DFT results

compound, functional, result
"film of cubic bismuth silicon oxide (100) on tetragonal zirconia(001), lattice match 2", r2SCAN+rVV10, separation work 1.28 J/m^2; minimum interfacial distance 2.14 Å; interface dipole potential step ΔV -1.25 eV
"film of orthorhombic CaPtO3(011) on tetragonal copper gallium sulfide (110), lattice match 2", r2SCAN+rVV10, separation work 1.24 J/m^2; minimum interfacial distance 1.94 Å; interface dipole potential step ΔV 0.647 eV
film of cubic YMg(100) on rhombohedral bismuth(0001), r2SCAN+rVV10, separation work 1.98 J/m^2; minimum interfacial distance 2.96 Å; V_CPD -1.11 eV
"film of cubic lead telluride (110) on rhombohedral alumina(01-12), lattice match 3", r2SCAN+rVV10, separation work 0.577 J/m^2; minimum interfacial distance 2.53 Å; interface dipole potential step ΔV -0.135 eV